## amorphous SiO2 with 1.4 free OH per nm², etch step (*O)3Si(OH) + H2O(g) + H2O(g) → (*O)2Si(OH)2 + *OH + H2O(g) (H2O breaking the Si-O back bond, with a second H2O as the proton's relay), at the Si that starts bonded to O at 1.62, O at 1.63, O at 1.65 and O at 1.66 Å, whose 1.66 Å bond breaks, 1.45 nm² cell
r2SCAN+rVV10 results
remark: one patch of a glass that a learned potential made; one site of one small amorphous model; the surface is metastable, as it has a lower form; charges from the smooth valence density
Bader charge of the reacting Si atom at the transition state: 3.23 e